According to DFT-r2SCAN, Ba2Au7Sb (P-4m2) has a field gradient Vzz (Ba) of 3.42 ×10²¹ V/m², a field gradient's asymmetry (Ba) of 0.29, a quadrupole coupling size (Ba) of 19.5 MHz, a highest NQR line (Ba) of 9.88 MHz, a field gradient Vzz (Sb) of -22.9 ×10²¹ V/m² and a field gradient's asymmetry (Sb) of 0.00.
At the DFT-r2SCAN level, Y<sub>3</sub>Ga<sub>3</sub>Al (No. 12) shows a field gradient Vzz (Al) of -1.05 ×10²¹ V/m², a field gradient's asymmetry (Al) of 0.99, a quadrupole coupling size (Al) of 3.73 MHz and a highest NQR line (Al) of 0.990 MHz.